Calculations on WLuO₄Cl (P-1, triclinic) with r2SCAN meta-GGA yield an electron effective mass along an axis tilted 23 degrees from [1−1−1] of 1.1 m_0, an effective mass of electrons at an angle of 21° to the normal of the ab plane of 1.9 m_0 and an electron mass 21° off the a-axis of 2.8 m_0. With r2SCAN+rVV10, we obtain for C₄H₆O₄ (P2₁/c, monoclinic) an electron effective mass along an axis tilted 6 degrees from [10−1] of 2.4 m_0, an effective mass of electrons along the crystallographic b axis of 6.2 m_0 and a [101]-direction electron mass of 14 m_0. With r2SCAN+U, we obtain for MoK₂F₆ (P-3m1, trigonal) an electron effective mass in the ab plane of 13 m_0 and an electron mass parallel to the c-axis of 7.3 m_0. With r2SCAN+rVV10, we obtain for C30H28N4 (P-1) an electron effective mass along an axis tilted 16 degrees from [01−1] of 1.2 m_0, an electron mass 14° off the a-axis of 2.8 m_0 and an electron effective mass along an axis tilted 32 degrees from [111] of 15 m_0. With r2SCAN+U, we obtain for Ni₃OF₅ (P1, triclinic) an electron effective mass along an axis tilted 20 degrees from [110] of 49 m_0. With r2SCAN meta-GGA, we obtain for Tb₃WO₉B (P6₃, hexagonal) an electron effective mass in the ab plane of 4.0 m_0 and an electron mass parallel to the c-axis of 1.7 m_0. Calculations on HgTlIBr₂ (P2₁/m, monoclinic) with r2SCAN+rVV10 yield an electron mass 11° off the a-axis of 0.75 m_0, an effective mass of electrons along the crystallographic b axis of 1.6 m_0 and an effective mass of electrons at an angle of 11° to the normal of the ab plane of 3.0 m_0. Calculations on C₁₂H₂₄Cl₂CuMn₂N₄O₈ (P-1, triclinic) with r2SCAN+rVV10 yield a [110]-direction electron mass of 9.4 m_0. Calculations on TaTiCrO₆ (P-31c, trigonal) with r2SCAN+U yield an electron effective mass in the ab plane of 1.6 m_0 and an electron mass parallel to the c-axis of 2.1 m_0. Calculations on ZnAg₂Ba₂O₂Se₂ (Cmce, orthorhombic) with r2SCAN meta-GGA yield an electron mass parallel to the c-axis of 0.29 m_0, an effective mass of electrons along the crystallographic b axis of 0.29 m_0 and an a-axis electron effective mass of 0.31 m_0. With r2SCAN meta-GGA, we obtain for Sr₄Si₂O₇F₂ (P2₁/c, monoclinic) a conduction-band effective mass normal to the (001) plane of 0.51 m_0, an a-axis electron effective mass of 0.51 m_0 and an effective mass of electrons along the crystallographic b axis of 0.54 m_0. With r2SCAN+rVV10, we obtain for C₃₀H₂₆F₈S₂ (P-1, triclinic) an a-axis electron effective mass of 1.4 m_0. Calculations on TmRbSeS (R3m, rhombohedral) with r2SCAN+rVV10 yield an electron effective mass in the ab plane of 0.46 m_0 and an electron mass parallel to the c-axis of 0.65 m_0. With r2SCAN+rVV10, we obtain for Rb2TlTaS4 (I-4) an electron effective mass in the ab plane of 0.93 m_0 and an electron mass parallel to the c-axis of 2.2 m_0. With r2SCAN+rVV10, we obtain for C₆H₁₂ClNO₂ (P2₁, monoclinic) an effective mass of electrons along the crystallographic b axis of 5.4 m_0 and an electron mass 5° off the a-axis of 14 m_0. With r2SCAN+rVV10, we obtain for LaAuSnTe3 (Cmcm) an effective mass of electrons along the crystallographic b axis of 0.31 m_0, an a-axis electron effective mass of 0.38 m_0 and an electron mass parallel to the c-axis of 0.39 m_0.